According to DFT (r2SCAN), Na substituting for Ca in CaLa2S4 [I-42d] (1 in 4) has a substitution energy of 3.4 eV.
According to DFT (PBEsol), V substituting for W in WMoO6 [P4cc] (1 in 4) (remark: doubtful) has a substitution energy of 1.9 eV.
At the PET-OMat-S (machine-learned potential) level, gallium on the germanium site (Ga_Ge) (site 2 of 2) in HfZrGe₂O₈ [No. 82] (on 1 of 4 sublattice sites) shows a substitution energy of 1.4 eV.
At the WC level, Zr substituting for Hf in HfTiN [Cmmm] (1 in 8) (remark: doubtful: it includes the strain energy of another functional's geometry) shows a substitution energy of 0.0 eV.
According to DFT (PBEsol), sulfur on the phosphorus site (S_P) (site 3 of 4) in In₅P₄As [No. 8] (on 1 of 12 sublattice sites) (remark: doubtful) has a substitution energy of -0.1 eV.
According to DFT (PBEsol), sulfur on the nitrogen site (S_N) (site 3 of 4) in alpha-silicon nitride (on 1 of 16 sublattice sites) (remark: doubtful: it includes the strain energy of another functional's geometry) has a substitution energy of 4.8 eV.
According to PET-OMat-S (machine-learned potential), gold on the nickel site (Au_Ni) in Y₂PtNiBi₂ [No. 160] (on 1 of 4 sublattice sites) has a substitution energy of -0.1 eV.
According to DFT (PBEsol), manganese on the cobalt site (Mn_Co) in CoNiSi₄ [No. 123] (on 1 of 4 sublattice sites) has a substitution energy of 1.1 eV.
According to SevenNet-l3i5 (machine-learned potential), silver on the magnesium site (Ag_Mg) in magnesium indium sulfide [No. 141] (on 1 of 4 sublattice sites) has a substitution energy of 2.6 eV.
According to rev-vdW-DF2, W substituting for Mo in MoNbSe4 [P-6m2] (1 in 4) has a substitution energy of 0.4 eV.
According to optB88-vdW, vanadium on the tungsten site in NaNbWO₆ [No. 146] (on 1 of 4 sublattice sites) (remark: doubtful: it includes the strain energy of another functional's geometry) has a substitution energy of 1.6 eV.
At the PET-OMat-S (machine-learned potential) level, tin on the aluminum site (Sn_Al) in PtCuAl₄ [No. 97] (on 1 of 16 sublattice sites) shows a substitution energy of 0.5 eV.
At the r2SCAN+SOC level, sulfur on the carbon site (S_C) in Nb₄WCN₄ [No. 156] (on 1 of 4 sublattice sites) (remark: doubtful: it includes the strain energy of another functional's geometry) shows a substitution energy of -0.1 eV.
At the rev-vdW-DF2 level, bismuth on the silicon site (Bi_Si) in Ni₄GeSi [No. 31] (on 1 of 4 sublattice sites) (remark: doubtful: it includes the strain energy of another functional's geometry) shows a substitution energy of 2.9 eV.
At the SevenNet-0 (machine-learned potential) level, Ga substituting for C (next to 4 C) in SiC [Pmm2] (under +2.4% of biaxial strain in the (010) plane, 1 in 16) shows a substitution energy of -3.5 eV.
At the PET-OMat-S (machine-learned potential) level, arsenic on the sulfur site (As_S) in a sheet of molybdenum disulphide (on 1 of 24 sublattice sites) shows a substitution energy of 1.4 eV.